{"compound": "one Sc atom filling a monovacancy 4.2 Å beneath the Ru(0001) surface", "method": "rev-vdW-DF2", "height of Sc above the clean surface's top atoms [Å]": -4.19, "displacement of Sc from the lattice site [Å]": 0.01, "distance from Sc to the nearest Ru [Å]": 2.71, "Bader charge of Sc [e]": 1.34, "largest displacement of a host atom [Å]": 0.09}
{"compound": "one Sc atom filling a monovacancy 4.4 Å beneath the Mo(110) surface", "method": "rev-vdW-DF2", "height of Sc above the clean surface's top atoms [Å]": -4.36, "displacement of Sc from the lattice site [Å]": 0.01, "distance from Sc to the nearest Mo [Å]": 2.77, "Bader charge of Sc [e]": 1.20, "largest displacement of a host atom [Å]": 0.05}
{"compound": "Sc_Al in Al₃Sc(111) (Al/Sc termination, site depth 2.5 Å)", "method": "rev-vdW-DF2", "height of Sc above the clean surface's top atoms [Å]": -2.39, "displacement of Sc from the lattice site [Å]": 0.12, "distance from Sc to the nearest Al [Å]": 2.88, "distance from Sc to the nearest Sc [Å]": 2.95, "Bader charge of Sc [e]": 1.03, "largest displacement of a host atom [Å]": 0.21}